First-principles data

Within rev-vdW-DF2, the reaction acac* + HCOOH* → Hacac* + HCOO* on Ru(0001) (Hacac: acetylacetone (enol), acac: acetylacetonate) (remark: this method missed its lab check) is found to have an E_act vs. separately adsorbed reactants of 0.04 eV.
Within r2SCAN+rVV10//rev-vdW-DF2, the reaction Mo(CH2CHCH2)Cp(CO)2* + O* → Mo(CH2CCH2)Cp(CO)2* + OH* on Mo(111) (remark: the same calculation in rev-vdW-DF2 missed its lab check) is found to have an E_act vs. separately adsorbed reactants of 1.17 eV.